Relaxed structures from a DFT study of one NH3 molecule in amorphous SiOₓ with x = 1.5 (modelled as Si44O66)

They can include metastable forms, forms that only their symmetry keeps from distorting, and reference structures, such as a clean host or a free molecule. Many lattices were held, and may come from another functional. Learned potentials proposed many of the starting structures, and made any amorphous part.

A cell of the film with one added NH3 (3 H, 1 N, 66 O and 44 Si atoms), relaxed in r2SCAN+rVV10:
114
Lattice="12.3259 -0.014 -0.1018 -0.0141 12.1169 -0.0918 -0.1019 -0.0921 11.9295" pbc="T T T"
Si 10.488 4.588 -0.091
O 0.206 1.188 0.031
O 4.178 2.398 0.091
O 11.346 3.398 0.544
Si 3.266 3.646 0.61
O 3.402 9.746 0.566
Si 6.356 11.114 0.785
Si 8.743 5.587 1.102
Si 12.141 2.132 1.172
Si 8.509 10.279 1.16
O 8.829 1.947 1.312
Si 7.445 2.829 1.337
O 4.273 4.698 1.366
O 0.135 7.066 1.364
Si 5.71 7.47 1.399
Si 4.749 9.584 1.505
O 7.778 4.38 1.667
O 9.431 11.515 1.703
O 6.232 0.223 1.962
O 2.644 6.722 2.067
O 11.202 1.304 2.209
Si 1.602 3.29 2.217
Si 9.628 0.928 2.32
Si 4.131 6.044 2.314
O 8.906 6.655 2.33
O 8.357 9.214 2.413
O 0.938 4.775 2.486
Si 1.099 6.385 2.451
Si 7.712 7.739 2.662
Si 6.208 1.578 2.825
O 4.667 1.914 3.135
O 4.429 9.878 3.079
O 2.285 2.812 3.629
O 0.65 7.003 3.87
O 7.046 1.318 4.214
O 7.24 7.572 4.194
Si 3.747 2.567 4.293
O 2.286 9.019 4.28
Si 8.683 1.424 4.409
Si 3.769 9.626 4.541
Si 4.457 5.561 4.601
O 8.995 3.002 4.706
O 4.456 3.914 4.812
Si 1.389 7.885 5.021
Si 6.569 6.457 5.187
O 7.631 5.23 5.29
O 3.56 11.047 5.284
O 4.652 8.596 5.412
O 3.641 1.564 5.528
O 9.13 0.528 5.687
Si 8.632 4.099 5.859
O 0.276 8.646 5.943
Si 2.841 6.44 6.114
O 10.055 4.805 6.258
Si 3.645 0.191 6.358
O 6.387 7.201 6.623
O 2.042 5.149 6.754
O 7.407 11.22 6.991
Si 5.077 8.119 7.052
Si 8.629 0.172 7.187
O 10.973 7.142 7.233
O 4.993 0.107 7.252
O 2.349 0.304 7.347
O 3.67 7.26 7.278
Si 12.073 8.319 7.333
Si 10.693 5.582 7.528
O 5.327 9.662 7.557
O 1.252 2.77 7.718
Si 5.983 11.102 7.748
Si 7.673 3.106 7.798
O 8.125 1.536 7.921
O 6.027 3.205 7.891
Si 1.284 4.386 7.981
O 12.067 4.861 7.979
O 11.466 9.63 8.033
O 9.811 11.65 7.953
O 1.02 7.806 8.303
Si 2.141 1.565 8.351
O 3.612 2.188 8.625
O 9.593 5.539 8.707
N 5.457 7.612 8.912
Si 10.644 10.688 8.933
Si 4.866 3.142 9.035
H 5.435 6.596 9.034
O 4.227 4.641 9.246
H 6.372 7.953 9.213
O 6.291 11.396 9.32
Si 8.571 4.509 9.453
H 4.756 7.991 9.551
O 1.456 1.058 9.716
Si 2.694 4.956 9.774
Si 1.692 7.837 9.768
O 11.641 11.615 9.791
O 9.665 9.887 9.948
O 2.635 6.558 10.014
O 2.627 9.135 9.974
O 7.376 5.471 10.05
O 3.949 11.306 10.488
Si 0.586 0.169 10.745
O 9.444 3.845 10.664
Si 5.486 11.864 10.663
O 0.497 7.851 10.848
O 8.058 7.971 10.769
Si 5.38 2.078 11.026
Si 2.838 10.301 11.085
O 2.468 4.229 11.216
O 11.376 5.627 11.18
Si 9.256 8.998 11.242
Si 7.434 6.534 11.294
O 1.46 11.098 11.291
Si 11.77 7.114 11.714
O 6.724 2.656 11.76
O 5.9 6.874 11.752
O 10.468 8.057 11.763

A cell of the film with one added NH3 (3 H, 1 N, 66 O and 44 Si atoms), relaxed in r2SCAN+rVV10:
114
Lattice="12.3259 -0.014 -0.1018 -0.0141 12.1169 -0.0918 -0.1019 -0.0921 11.9295" pbc="T T T"
Si 10.465 4.581 -0.06
O 10.588 8.157 -0.115
O 4.186 2.381 0.122
O 3.38 9.721 0.463
O 11.29 3.399 0.622
Si 3.266 3.613 0.666
Si 6.333 11.12 0.75
Si 8.693 5.581 1.078
Si 12.139 2.133 1.192
Si 8.488 10.284 1.158
O 8.82 1.925 1.344
Si 7.442 2.814 1.363
O 0.15 7.064 1.413
Si 5.686 7.459 1.364
Si 4.72 9.573 1.409
O 4.276 4.646 1.452
H 1.796 11.849 1.496
O 7.763 4.366 1.697
O 9.425 11.501 1.716
O 6.081 0.218 1.928
O 2.655 6.708 2.101
N 2.111 0.45 2.247
O 11.216 1.264 2.221
H 3.131 0.446 2.255
Si 9.64 0.909 2.336
Si 1.609 3.212 2.259
Si 4.139 6.031 2.333
O 8.875 6.665 2.295
O 8.306 9.229 2.415
O 0.965 4.736 2.47
Si 1.113 6.337 2.476
Si 7.683 7.742 2.637
Si 6.182 1.55 2.826
O 4.329 9.967 2.953
H 1.811 0.152 3.176
O 4.664 1.939 3.202
O 2.304 2.904 3.731
O 0.69 6.921 3.926
O 7.04 1.216 4.186
O 7.243 7.558 4.181
O 2.274 8.979 4.241
Si 8.666 1.379 4.413
Si 3.766 2.62 4.365
Si 3.665 9.775 4.404
Si 4.496 5.584 4.626
O 8.919 2.969 4.709
O 4.511 3.949 4.879
Si 1.411 7.854 5.042
O 3.317 11.199 5.078
Si 6.61 6.458 5.206
O 4.695 8.938 5.34
O 7.668 5.254 5.395
O 3.705 1.625 5.619
O 9.11 0.489 5.697
Si 8.635 4.053 5.894
O 0.305 8.627 5.957
Si 2.912 6.489 6.18
Si 3.568 0.188 6.318
O 10.088 4.715 6.261
O 6.367 7.305 6.59
Si 5.086 8.282 6.793
O 2.146 5.218 6.865
O 7.377 11.171 6.984
O 4.873 11.924 7.067
Si 8.607 0.119 7.195
O 10.963 7.1 7.176
O 2.292 0.319 7.324
O 3.793 7.407 7.263
Si 12.067 8.269 7.333
Si 10.707 5.541 7.513
O 1.33 2.818 7.715
Si 7.68 3.061 7.828
O 5.465 9.463 7.816
Si 5.983 11 7.784
O 8.119 1.485 7.934
O 6.035 3.16 7.91
O 9.789 11.582 7.947
Si 1.326 4.422 8.04
O 12.1 4.863 7.968
O 11.459 9.574 8.042
O 0.993 7.719 8.31
Si 2.159 1.576 8.351
O 3.669 2.095 8.63
O 9.609 5.499 8.691
Si 10.65 10.65 8.934
Si 4.87 3.121 9.053
O 4.201 4.598 9.248
O 6.282 11.476 9.297
Si 8.58 4.489 9.457
O 1.44 1.095 9.706
O 11.665 11.6 9.745
Si 2.716 4.979 9.838
Si 1.679 7.827 9.771
O 2.502 9.205 9.885
O 7.378 5.452 10.023
O 2.668 6.587 10.035
O 9.694 9.873 9.984
O 3.932 11.321 10.426
Si 5.462 11.885 10.646
Si 0.561 0.208 10.729
O 9.457 3.833 10.668
O 8.079 7.948 10.787
O 0.502 7.819 10.874
Si 5.381 2.083 11.049
Si 2.808 10.323 11.007
O 11.371 5.619 11.232
O 2.503 4.263 11.288
Si 7.396 6.528 11.251
Si 9.26 8.976 11.265
O 1.468 11.172 11.31
O 5.867 6.876 11.718
O 6.732 2.645 11.781
Si 11.776 7.104 11.76
O 0.023 1.138 11.916

A cell of the film with one added NH3 (3 H, 1 N, 66 O and 44 Si atoms), relaxed in r2SCAN+rVV10:
114
Lattice="12.3259 -0.014 -0.1018 -0.0141 12.1169 -0.0918 -0.1019 -0.0921 11.9295" pbc="T T T"
O 10.606 8.154 -0.107
Si 10.475 4.609 -0.046
O 4.198 2.416 0.074
O 3.382 9.742 0.479
O 11.333 3.44 0.637
Si 3.292 3.649 0.632
Si 6.354 11.126 0.754
Si 8.703 5.602 1.081
Si 12.129 2.136 1.178
Si 8.499 10.272 1.161
O 8.843 1.939 1.339
Si 7.458 2.823 1.347
O 4.302 4.672 1.421
O 0.143 7.021 1.409
Si 5.697 7.486 1.355
Si 4.724 9.601 1.419
O 7.777 4.374 1.683
O 9.426 11.503 1.713
O 6.218 0.2 1.972
O 2.652 6.697 2.081
O 11.216 1.275 2.212
Si 1.628 3.238 2.233
Si 9.639 0.909 2.338
Si 4.152 6.051 2.312
O 8.88 6.677 2.303
O 8.308 9.234 2.434
O 0.982 4.726 2.525
Si 1.117 6.335 2.482
Si 7.683 7.745 2.65
Si 6.22 1.562 2.824
O 4.341 9.977 2.967
O 4.686 1.914 3.154
O 2.291 2.725 3.649
O 0.685 6.924 3.923
O 7.057 1.301 4.213
O 7.242 7.525 4.189
O 2.283 8.963 4.23
Si 3.764 2.551 4.315
Si 8.689 1.39 4.434
Si 3.674 9.756 4.412
Si 4.488 5.567 4.596
O 9.024 2.958 4.753
O 4.419 3.931 4.811
Si 1.409 7.855 5.039
O 3.325 11.152 5.131
Si 6.612 6.409 5.201
O 4.706 8.892 5.327
O 7.656 5.192 5.38
O 3.749 1.586 5.591
O 9.089 0.464 5.711
Si 8.684 4.053 5.919
O 0.301 8.626 5.953
O 10.098 4.813 6.24
Si 2.916 6.481 6.15
Si 3.579 0.172 6.332
O 6.364 7.256 6.587
O 2.157 5.201 6.824
Si 5.089 8.242 6.785
O 7.354 11.089 6.976
O 4.865 11.91 7.115
Si 8.537 0.089 7.19
O 10.947 7.154 7.236
O 2.296 0.354 7.324
O 3.791 7.374 7.251
Si 12.068 8.309 7.339
Si 10.706 5.583 7.528
H 11.105 2.082 7.649
O 1.313 2.842 7.73
Si 7.709 3.048 7.837
O 5.443 9.421 7.816
Si 5.968 10.954 7.801
O 7.934 1.419 7.898
O 6.054 3.239 7.88
Si 1.344 4.455 8.026
O 12.126 4.928 7.958
O 11.467 9.641 8.009
O 9.729 11.613 7.988
O 0.999 7.774 8.318
Si 2.176 1.609 8.35
N 10.564 2.473 8.42
O 3.679 2.152 8.602
O 9.622 5.493 8.714
Si 10.643 10.678 8.931
H 10.286 1.694 9.014
H 11.22 3.031 8.962
Si 4.9 3.164 9.022
O 4.225 4.634 9.256
O 6.284 11.409 9.319
Si 8.598 4.46 9.463
O 1.462 1.123 9.71
O 11.655 11.66 9.717
Si 2.736 5.015 9.823
Si 1.695 7.861 9.775
O 2.519 9.235 9.9
O 7.399 5.438 10.033
O 2.686 6.621 10.021
O 9.734 9.877 10
O 3.929 11.358 10.454
Si 0.572 0.224 10.716
O 9.457 3.833 10.711
Si 5.472 11.893 10.651
O 8.109 7.947 10.769
O 0.525 7.829 10.887
Si 5.404 2.101 11.012
Si 2.807 10.353 11.03
O 11.381 5.623 11.204
Si 7.416 6.532 11.24
O 2.497 4.301 11.273
Si 9.281 8.973 11.27
O 1.454 11.185 11.302
O 5.892 6.9 11.712
O 6.751 2.644 11.765
Si 11.791 7.101 11.752
O 0.022 1.158 11.9

A cell of the film with one added NH3 (3 H, 1 N, 66 O and 44 Si atoms), relaxed in r2SCAN+rVV10:
114
Lattice="12.3259 -0.014 -0.1018 -0.0141 12.1169 -0.0918 -0.1019 -0.0921 11.9295" pbc="T T T"
Si 10.516 4.63 -0.122
O 10.717 8.291 -0.113
O 0.132 1.183 0.029
O 4.188 2.449 0.141
O 3.404 9.747 0.448
O 11.46 3.487 0.525
Si 3.302 3.706 0.673
Si 6.351 11.159 0.738
Si 12.157 2.167 1.159
Si 8.497 10.341 1.183
Si 8.917 5.557 1.305
O 8.834 2.045 1.383
Si 7.438 2.916 1.43
O 0.102 6.994 1.44
Si 5.706 7.522 1.39
Si 4.73 9.623 1.408
O 4.314 4.716 1.474
O 9.441 11.59 1.675
O 7.782 4.447 1.822
O 6.173 0.284 1.895
O 2.64 6.721 2.112
O 11.2 1.407 2.236
O 8.907 6.921 2.241
Si 9.635 0.981 2.336
Si 1.633 3.274 2.254
Si 4.155 6.1 2.356
Si 1.112 6.368 2.515
O 8.232 9.398 2.518
O 0.955 4.752 2.584
H 11.184 4.67 2.697
Si 7.66 7.873 2.669
Si 6.196 1.576 2.843
N 10.215 4.886 2.94
O 4.324 9.996 2.956
O 4.668 1.91 3.212
H 9.836 4.06 3.409
H 10.249 5.628 3.641
O 2.287 2.773 3.676
O 0.666 6.966 3.953
O 7.036 1.212 4.21
O 7.268 7.572 4.214
O 2.279 8.992 4.252
Si 8.658 1.37 4.433
Si 3.753 2.587 4.352
Si 3.667 9.799 4.408
Si 4.484 5.603 4.635
O 8.899 2.967 4.754
O 4.436 3.962 4.829
Si 1.412 7.889 5.073
O 3.312 11.211 5.098
Si 6.61 6.471 5.218
O 4.702 8.955 5.341
O 7.669 5.26 5.409
O 3.696 1.645 5.644
O 9.12 0.483 5.707
Si 8.614 4.058 5.947
O 0.323 8.661 6.01
O 10.089 4.717 6.249
Si 2.91 6.511 6.193
Si 3.559 0.2 6.332
O 6.355 7.312 6.603
Si 5.085 8.306 6.8
O 2.128 5.247 6.874
O 7.373 11.185 6.993
O 4.873 11.947 7.069
Si 8.613 0.119 7.206
O 10.989 7.086 7.158
O 3.785 7.438 7.268
O 2.294 0.332 7.353
Si 12.066 8.271 7.374
Si 10.706 5.536 7.515
O 1.368 2.841 7.74
O 5.465 9.488 7.824
Si 5.978 11.026 7.793
O 8.142 1.491 7.944
O 6.033 3.136 7.922
Si 7.679 3.06 7.874
O 12.089 4.844 7.98
O 9.791 11.575 7.952
Si 1.329 4.444 8.06
O 11.418 9.544 8.102
Si 2.166 1.584 8.385
O 0.977 7.726 8.372
O 3.679 2.078 8.696
O 9.579 5.505 8.659
Si 10.619 10.648 8.971
Si 4.878 3.123 9.076
O 4.208 4.601 9.223
O 6.274 11.529 9.297
Si 8.591 4.495 9.485
O 1.407 1.115 9.724
Si 2.745 5.024 9.83
Si 1.746 7.864 9.79
O 11.644 11.603 9.764
O 2.56 9.25 9.857
O 2.758 6.633 9.995
O 9.636 9.919 10.028
O 7.431 5.434 10.128
O 3.932 11.397 10.441
O 9.545 3.817 10.623
Si 0.555 0.191 10.738
Si 5.471 11.938 10.658
O 8.168 7.902 10.887
O 0.655 7.833 10.976
Si 2.829 10.361 11.003
Si 5.407 2.143 11.095
O 11.367 5.713 11.146
O 2.531 4.349 11.302
Si 9.29 8.993 11.324
O 1.467 11.161 11.294
Si 7.523 6.463 11.414
O 6.727 2.748 11.848
O 5.964 6.853 11.805
Si 11.826 7.149 11.76

A cell of the film (66 O and 44 Si atoms), relaxed in r2SCAN+rVV10:
110
Lattice="12.3259 -0.014 -0.1018 -0.0141 12.1169 -0.0918 -0.1019 -0.0921 11.9295" pbc="T T T"
Si 10.468 4.595 -0.072
O 10.608 8.167 -0.138
O 0.138 1.229 -0.008
O 4.177 2.413 0.106
O 3.393 9.715 0.463
O 11.321 3.426 0.612
Si 3.279 3.657 0.651
Si 6.352 11.121 0.743
Si 8.696 5.589 1.075
Si 12.124 2.135 1.176
Si 8.499 10.278 1.154
O 8.827 1.942 1.338
Si 7.443 2.824 1.366
O 4.293 4.671 1.447
O 0.114 7.035 1.424
Si 5.69 7.48 1.361
Si 4.727 9.594 1.412
O 7.768 4.376 1.698
O 9.425 11.508 1.706
O 6.183 0.212 1.939
O 2.633 6.695 2.082
O 11.206 1.286 2.215
Si 1.607 3.255 2.24
Si 9.631 0.914 2.331
Si 4.135 6.058 2.326
O 8.883 6.675 2.289
O 8.312 9.233 2.421
O 0.947 4.737 2.529
Si 1.096 6.346 2.49
Si 7.686 7.745 2.636
Si 6.201 1.548 2.83
O 4.339 9.982 2.956
O 4.672 1.901 3.177
O 2.283 2.758 3.655
O 0.682 6.936 3.936
O 7.044 1.246 4.207
O 7.237 7.544 4.176
O 2.289 8.967 4.23
Si 3.751 2.566 4.324
Si 8.674 1.384 4.417
Si 3.673 9.772 4.402
Si 4.476 5.58 4.612
O 8.953 2.971 4.708
O 4.43 3.94 4.811
Si 1.416 7.866 5.048
O 3.321 11.178 5.102
Si 6.603 6.439 5.195
O 4.707 8.921 5.326
O 7.663 5.237 5.376
O 3.711 1.613 5.609
O 9.117 0.49 5.697
Si 8.647 4.055 5.888
O 0.32 8.645 5.969
Si 2.911 6.492 6.177
Si 3.567 0.181 6.322
O 10.09 4.734 6.256
O 6.364 7.284 6.582
Si 5.093 8.276 6.784
O 2.143 5.219 6.857
O 7.379 11.177 6.987
O 4.874 11.929 7.077
Si 8.61 0.125 7.194
O 10.973 7.11 7.173
O 2.294 0.326 7.329
O 3.797 7.406 7.257
Si 12.074 8.281 7.34
Si 10.711 5.553 7.511
O 1.333 2.825 7.726
Si 7.686 3.067 7.821
O 5.478 9.46 7.802
Si 5.984 11.001 7.785
O 8.122 1.491 7.932
O 6.04 3.167 7.898
O 9.793 11.593 7.949
Si 1.328 4.43 8.039
O 12.101 4.868 7.967
O 11.46 9.582 8.048
O 0.992 7.729 8.325
Si 2.163 1.581 8.355
O 3.673 2.102 8.629
O 9.613 5.507 8.688
Si 10.651 10.661 8.938
Si 4.878 3.127 9.044
O 4.212 4.604 9.238
O 6.28 11.473 9.301
Si 8.583 4.496 9.452
O 1.446 1.1 9.712
Si 2.73 5.002 9.822
Si 1.7 7.842 9.776
O 11.665 11.61 9.751
O 2.509 9.226 9.886
O 7.383 5.457 10.023
O 2.706 6.611 10.01
O 9.689 9.887 9.983
O 3.934 11.336 10.439
Si 0.572 0.202 10.732
O 9.461 3.835 10.663
Si 5.465 11.894 10.65
O 8.088 7.952 10.785
O 0.547 7.808 10.904
Si 5.383 2.095 11.046
Si 2.811 10.336 11.022
O 11.371 5.627 11.209
Si 7.4 6.535 11.249
O 2.506 4.307 11.282
Si 9.269 8.981 11.262
O 1.47 11.175 11.319
O 5.872 6.887 11.717
O 6.727 2.658 11.787
Si 11.785 7.103 11.755
